Computed values

## TiCrAlC in P-6m2, (11-20) surface, 5.8 Å film
PBEsol results
mean density of states in a window of roughly ±0.2 eV centred on E_F: 0.697 states/eV per atom